{"compound": "clean (111) surface of copper", "system": "reaction C6H13S* → C6H13* + S* at a full inhibitor layer of hexanethiol (bound by HexSH → C6H13S* + ½ H2; 6.1 per nm²), lateral cell area: 1.48 nm²", "method": "r²SCAN+rVV10", "Bader net atomic charge of the reacting Cu at the saddle point [e]": 0.32, "Bader net atomic charge of the reacting C at the saddle point [e]": -0.16, "Bader net atomic charge of the reacting S at the saddle point [e]": -0.60}